imidazole adsorbed on β-Si3N4(0001) with 6.0 F and 6.0 NH per nm², coverage 0.67 per nm², intact
functional: r²SCAN+rVV10
remark: not checked against measurements
E$_{slab}$+ads − E$_{slab}$ − E$_{ads}$,free: -0.59 eV

acac ligand loss from adsorbed Ir(acac)(CO) to give Ir(CO)* and acac* on Ir(211), acac: acetylacetonate
functional: harmonic transition-state theory on rev-vdW-DF2
remark: this method missed its lab check on barriers; the barrier may be too low, as DFT didn't follow the whole path
log10(k$_{f}$/s⁻¹) at 200 °C: 10.1
log10(k$_{f}$/s⁻¹) at 300 °C: 10.9
log10(k$_{f}$/s⁻¹) at 400 °C: 11.4
log10 k$_{b}$ (s⁻¹ per site, unit coverages) at 300 °C: 6.4

Mo(CH$_{3}$)Cl on Mo(321)
functional: RPBE//rev-vdW-DF2
remark: the same calculation in rev-vdW-DF2 missed its lab check
E$_{f}$ (vs. Mo(s), CH$_{4}$(g), HCl(g), H$_{2}$(g)): -0.89 eV

4H-SiC, O dopant on a C site (O$_{C}$), in its lowest form at each charge
functional: DD-r²SCAN
remark: not checked against measurements
double donor level (2+/1+) above E$_{v}$: 2.17 eV
linear pressure coefficient of ε(+2/+1) − E$_{VBM}$: 18 meV/GPa
∂(E$_{CBM}$ − ε(+2/+1))/∂P: -15 meV/GPa

cyclo[SiSiSi] adsorbed on Ru(10-15)
functional: optB88-vdW//rev-vdW-DF2
remark: the same calculation in rev-vdW-DF2 missed its lab check; an adsorbate's atoms are at most weakly bonded to each other
formation energy (reference species: SiH$_{4}$(g), H$_{2}$(g)): -5.01 eV

an isolated pair of neutral Al and Ni atoms, lowest electronic state found, relative to the separate atoms
functional: scalar-relativistic Hartree-Fock
remark: not checked against measurements
V(r = 0.5 Å): 723.3 eV
V(r = 0.6 Å): 416.4 eV
V(r = 0.7 Å): 252.2 eV
V(r = 0.8 Å): 151.1 eV
V(r = 0.9 Å): 90.99 eV
V(r = 1 Å): 56.44 eV

bare anatase TiO$_{2}$(101) slab, ordered monolayer of the phosphonic acid C11H25O3P (R-PO(OH)2 → RPO3H* + H*, R = undecyl, H* on a surface anion)
functional: BEEF-vdW on rev-vdW-DF2 geometries
remark: not checked against measurements; a small difference, which magnifies errors
differential reaction energy per molecule from 2.58 to 3.45 molecules/nm² (negative = favorable): -2.2 eV

an isolated pair of neutral F and Hg atoms, lowest electronic state found
functional: scalar-relativistic r²SCAN
HOMO level at 0.6 Å separation: -4.11 eV
HOMO level at 0.7 Å separation: -2.85 eV
HOMO level at 0.8 Å separation: -2.56 eV
HOMO level at 0.9 Å separation: -2.33 eV
HOMO level at 1 Å separation: -2.19 eV
HOMO level at 1.1 Å separation: -1.92 eV